First-principles data

Calculations on Mo2RuIrO8 [Cmmm] with GGA-PBE yield a ρ of 7.652 g/cm3, an average nearest-neighbor distance of 1.973 angstrom, a cell length a of 6.729 angstrom, a unit-cell parameter b of 6.809 angstrom, a lattice parameter c of 5.808 angstrom and an avg. NN distance at the Mo site (6 neighbors) of 1.997 angstrom.

Calculations on Ba2SnPbO6 [P4/mmm] (under biaxial strain of -3% in the (100) plane) with PET-MAD-S 1.6 (machine-learned potential) yield a ΔE vs. the undeformed cell of 27.13 meV per atom and a mean biaxial stress (tension positive) of -10.23 GPa.

Calculations on MgLaAlO4 [I4mm] with r²SCAN yield a ρ of 5.027 g/cm3, an average nearest-neighbor distance of 1.876 angstrom, a cell length a of 3.822 angstrom, a lattice parameter c of 11.50 angstrom and an avg. NN distance at the Al site (9 neighbors) of 2.439 angstrom.

Calculations on KLiSe2 [P63/mmc] with MACE-MPA-0+D3(BJ) (machine-learned potential) yield an E_form of -0.81 eV/atom.